Computed values

BiZrSc [I4/mmm], -4.5% biaxial strain in the (110) plane by DFT-LDA -> density of electronic states g(E) within roughly 0.2 eV on either side of the Fermi level 1.021 states/eV per atom
Ti3SeTe5 [P3m1], +1.5% shear strain between [1-100] and [11-20] by DFT-LDA -> density of electronic states g(E) within roughly 0.2 eV on either side of the Fermi level 0.483 states/eV per atom
V2Se3 [R-3c] by DFT (PBEsol) (remark: not the ground state; doubtful) -> density of electronic states g(E) within roughly 0.2 eV on either side of the Fermi level 0.772 states/eV per atom
CoSe2 [C2/m] by r2SCAN+rVV10 -> density of electronic states g(E) within roughly 0.2 eV on either side of the Fermi level 0.294 states/eV per atom